1. Co2TaAl in Fm-3m, (111) surface, ending in half a plane of Al over Co: r2SCAN surface energy 3.11 J/m²
2. orthorhombic (H3O)CdCl3 in Pnma, (0 0 1) surface, top layer H, then O, from the bulk band edges: r²SCAN+rVV10 electron affinity 2.64 eV